{"compound": "PtCo₃Al₄", "space_group": "P4/mmm, tetragonal", "method": "HSE", "remark": "doubtful: it includes the strain energy of another functional's geometry", "E_f [eV/atom]": -0.61}
{"compound": "Sc2Ge3S3Te3", "space_group": "R3m", "method": "HSE", "remark": "doubtful: it includes the strain energy of another functional's geometry", "E_f [eV/atom]": -0.74}
{"compound": "HfNi7", "space_group": "P-6m2", "method": "MACE-MPA-0 (machine-learned potential)", "E_f [eV/atom]": -0.19}
{"compound": "ordered Ga₀.₂Al₀.₈P₀.₂Sb₀.₈", "space_group": "R3m, rhombohedral", "method": "r²SCAN", "E_f [eV/atom]": -0.29}
{"compound": "Au2RuBr6", "space_group": "R-3", "method": "rev-vdW-DF2", "E_f [eV/atom]": -0.32}
{"compound": "ordered Cd₀.₄Hg₀.₂Mg₀.₄S₀.₈Se₀.₂", "space_group": "C2, monoclinic", "system": "C2 ordering, 56% unlike pairs", "method": "GGA-PBEsol", "E_f [eV/atom]": -0.76}
{"compound": "CuZrPO₅", "space_group": "C2/c, monoclinic", "method": "MACE-MPA-0 (machine-learned potential)", "E_f [eV/atom]": -2.44}
{"compound": "rock-salt MgS", "space_group": "Fm-3m", "method": "PET-OMAD-S (machine-learned potential)", "E_f [eV/atom]": -1.50, "lab value": "formation enthalpy = -346 kJ/mol (298.15 K)"}
{"compound": "MnRu₅Si₄", "space_group": "P4/mmm, tetragonal", "method": "r²SCAN", "remark": "not the ground state", "E_f [eV/atom]": -0.59}
{"compound": "SnTiO₃", "space_group": "I4/m, tetragonal", "method": "SevenNet-0 (machine-learned potential)", "E_f [eV/atom]": -2.38}
{"compound": "NbSnPtS₆", "space_group": "R3, rhombohedral", "method": "BEEF-vdW", "E_f [eV/atom]": -0.54}
{"compound": "Ce2CuAuO2S2", "space_group": "P21/m", "method": "r²SCAN", "remark": "doubtful: it includes the strain energy of another functional's geometry", "E_f [eV/atom]": -2.10}